{"formula": "CoAs2Te2O10", "sg": "P-1", "xc": "r²SCAN+U", "bulk over shear modulus": 1.82, "longitudinal sound speed [km/s]": 5.82, "transverse sound speed [km/s]": 3.28, "mean sound speed [km/s]": 3.65, "Debye temperature [K]": 485, "minimum lattice thermal conductivity [W/(m K)]": 1.4}
{"formula": "Y2SiO4S", "sg": "Pbcm", "xc": "r2SCAN", "bulk over shear modulus": 1.42, "longitudinal sound speed [km/s]": 6.50, "transverse sound speed [km/s]": 3.91, "mean sound speed [km/s]": 4.33, "Debye temperature [K]": 535, "minimum lattice thermal conductivity [W/(m K)]": 1.4}
{"formula": "scheelite-type bismuth arsenate", "xc": "r2SCAN", "bulk over shear modulus": 3.33, "longitudinal sound speed [km/s]": 5.13, "transverse sound speed [km/s]": 2.38, "mean sound speed [km/s]": 2.68, "Debye temperature [K]": 342, "minimum lattice thermal conductivity [W/(m K)]": 1.0}
{"formula": "Zr2NiPdAg2In2", "sg": "P-4m2", "xc": "r2SCAN", "remark": "metallic, and in good metals electrons carry most of the heat", "bulk over shear modulus": 3.78, "longitudinal sound speed [km/s]": 4.42, "transverse sound speed [km/s]": 1.96, "mean sound speed [km/s]": 2.21, "Debye temperature [K]": 251, "minimum lattice thermal conductivity [W/(m K)]": 0.68}